Simulation summary

| formula | symmetry | method | result |
|---|---|---|---|
| Mg3MnO4 | Cmmm | r²SCAN+U | largest spin moment within a sphere 4.22 μB |
| MnTaO5 | Pnma | r²SCAN+U | largest spin moment within a sphere 1.44 μB; best other order less best altermagnet -9.5 meV per magnetic atom |
| Li$_{2}$PuZr$_{2}$S$_{6}$ | C2/m, monoclinic | r2SCAN | largest spin moment within a sphere 4.78 μB |
| Sc$_{3}$MnNi$_{2}$ | P4/mmm, tetragonal | r2SCAN | largest spin moment within a sphere 3.94 μB |
| CsCe$_{2}$CuTeSe$_{3}$ | Cmcm, orthorhombic | r²SCAN+rVV10 | largest spin moment within a sphere 1.02 μB; best other order less best altermagnet -1.0 meV per magnetic atom |
| VNiB$_{3}$ | Cmcm, orthorhombic | r2SCAN | largest spin moment within a sphere 0.17 μB |
| Li2Mn(SO4)2·2H2O | P21/c | r²SCAN+U+rVV10 | largest spin moment within a sphere 4.28 μB; best other order less best altermagnet -1.8 meV per magnetic atom |
| Mn$_{3}$NiAl$_{4}$ | Pmmm, orthorhombic | r2SCAN | largest spin moment within a sphere 3.04 μB |